Computed values

Formula & Symmetry & Case & Theory & Remark & Specific surface energy [J m⁻²] \\
\hline
monoclinic ScAlHf₃MoN₆ & C2, #5 & (1 0 -1) face & r2SCAN & - & 1.6 \\
cubic Fe₆Ga₂N & Fm-3m, #225 & (1 1 1) face & r2SCAN & - & 1.6 \\
monoclinic PbSm₂ZrO₇ & P2/c, #13 & (0 1 1) face & r2SCAN & may be polar & 1.0 \\
orthorhombic Ga₂SiO₅ & Pnma, #62 & (0 1 0) face & r2SCAN & - & 0.6 \\
full-Heusler Co₂FeAl & - & (1 1 1) face & r2SCAN & - & 3.0 \\
rhombohedral Ca₄Fe₁₄O₂₅ & R32, #155 & (0001) face & r²SCAN+U & - & 1.4 \\
triclinic Rb₂CaZn₂Si₂H₁₀ & P-1, #2 & (1 0 -1) face & r2SCAN & - & 0.2 \\
YZr15O12N13 & R3 & (0001) surface & r2SCAN & - & 1.4 \\
hexagonal Zr₁₅WN₁₆ & P-6m2, #187 & (10-10) face & r2SCAN & - & 2.1 \\
tetragonal TiZnSb₂ & I-42d, #122 & (1 0 3) face & r²SCAN+rVV10 & may be polar & 0.9 \\
Cs2SiF6 & Fm-3m & (551) surface & r2SCAN & - & 0.2 \\
triclinic LiCu₅Mg₃Zn₄Al₄Se₁₆ & P1, #1 & (0 1 0) face & r2SCAN & may be polar & 0.5 \\